Ag1 Br4 Cl2 Cu1 Rb2 (space group I4/mmm)
functional: r²SCAN+U+rVV10
formation energy: -1.14 eV/atom

Cr2 Mo1 W1 (space group P4/mmm)
functional: r2SCAN
formation energy: 0.16 eV/atom

ScNi2B4 (space group Immm)
functional: r2SCAN
colour CIELAB (L*): 76
colour CIELAB (a*): 0.00
colour CIELAB (b*): 6
colour CIELAB (C*): 6

In6 Sr1 Y5 (space group Immm)
functional: r2SCAN
absorption of a small sphere in water (400 to 700 nm): 15 μm²/μm³
absorption of a small sphere in water (700 to 1350 nm): 4.2 μm²/μm³

Ba8Sn2Ge (space group C2/m)
functional: r2SCAN
plasma frequency: 1.22 eV
rms Fermi velocity: 2.51 ×10⁵ m/s
resistivity times mean free path: 90.8 ×10⁻¹⁶ Ω m²
lowest plasma frequency: 0.79 eV
highest plasma frequency: 1.57 eV
resistivity times mean free path along best axis: 59.0 ×10⁻¹⁶ Ω m²

Cd1 H2 O7 P2 (space group C2/c)
functional: r2SCAN
electron density of states mass: 0.50 m_e
effective density of conduction states at 300 K: 8.8e+18 per cm³
distance to the next conduction band: 1.52 eV
hole mass: 10 m_e
hole density of states mass: 11 m_e
effective density of valence states at 300 K: 9.1e+20 per cm³

Ce1 Cu2 Gd1 O2 S2 (space group P4mm)
functional: r2SCAN
net magnetic moment: 0.75 μB/atom

Mg14MnBi (space group Amm2)
functional: r2SCAN
field gradient Vzz (Mn): 2.47 ×10²¹ V/m²
field gradient's asymmetry (Mn): 0.02
quadrupole coupling size (Mn): 19.7 MHz
highest NQR line (Mn): 5.91 MHz
field gradient Vzz (Bi): -12.7 ×10²¹ V/m²
field gradient's asymmetry (Bi): 0.62